Within r2SCAN, Pt3 Ti1 (space group I4/mmm, No. 139) is found to have an energy of formation of -0.88 eV/atom.
Within r2SCAN, B8 Hf1 Nb7 S8 (space group P3m1, No. 156) is found to have an energy of formation of -1.06 eV/atom.
Within r2SCAN+rVV10, H1 Pb1 Pd3 (space group Pm-3m, No. 221) is found to have an energy of formation of -0.25 eV/atom.
Within r2SCAN+rVV10, Cs2 Cu1 H1 S2 (space group P2₁/m, No. 11) is found to have an energy of formation of -0.90 eV/atom.
Ba2 Se4 Si1 (space group Pnma, No. 62) was studied in r2SCAN+rVV10, where its energy of formation equals -1.70 eV/atom.
Within r2SCAN, Be2 O4 Si1 (space group R-3, No. 148) is found to have an energy of formation of -3.01 eV/atom. When it is measured, the formation enthalpy is -2149.3 kJ/mol (298.15 K).
Al2 B2 Hg1 O7 (space group R32, No. 155) was studied in r2SCAN+rVV10, where its energy of formation equals -2.50 eV/atom.
LaBO3 (space group Pnma) was studied in r2SCAN, where its energy of formation equals -3.34 eV/atom.
Within r2SCAN, B4 Mn1 Mo2 (space group Immm, No. 71) (no spin) is found to have an energy of formation of -0.26 eV/atom.
Within r2SCAN+rVV10, La3Ac2Ni6Si6 (space group I4/mmm) (no spin) is found to have an energy of formation of -0.70 eV/atom.
Within r2SCAN, Pb2 Pd1 (space group I4/mcm, No. 140) is found to have an energy of formation of -0.21 eV/atom.
Within PBE, Li1 O2 Ti1 (space group I4₁/amd, No. 141) is found to have an energy of formation of -2.63 eV/atom.
Within r2SCAN, As2 O7 Sr2 (space group C2/m, No. 12) is found to have an energy of formation of -2.24 eV/atom.
Within r2SCAN+rVV10, perovskite KMgF₃ is found to have an energy of formation of -3.62 eV/atom.
Within r2SCAN+U, Co3 Li1 O6 (space group C2/m, No. 12) is found to have an energy of formation of -1.21 eV/atom.
Within r2SCAN+rVV10, Ce1 H1 O3 Rb1 (space group Pmma, No. 51) is found to have an energy of formation of -2.48 eV/atom.
Ba1 N6 O1 P2 Si2 (space group Pmn2₁, No. 31) was studied in r2SCAN, where its energy of formation equals -1.34 eV/atom.
Within r2SCAN, Gd1 Ge2 Mn2 (space group I4/mmm, No. 139) is found to have an energy of formation of -0.58 eV/atom.
Within r2SCAN, NpIrP (space group I41md) is found to have an energy of formation of -1.19 eV/atom.
Ba2 O5 U1 (space group Pnma, No. 62) was studied in r2SCAN, where its energy of formation equals -3.33 eV/atom.
Mo1 O6 Te1 (space group R-3, No. 148) was studied in r2SCAN+D4, where its energy of formation equals -1.49 eV/atom.
Ba1 Ga1 Pt1 (space group P2₁3, No. 198) was studied in PBEsol, where its energy of formation equals -0.79 eV/atom.
Within HSE06+D3, Cl6 Li2 Pd1 (space group P-1, No. 2) is found to have an energy of formation of -1.19 eV/atom.
Within r2SCAN, Ca1 Pt1 Sc1 (space group I4/mmm, No. 139) is found to have an energy of formation of -0.88 eV/atom.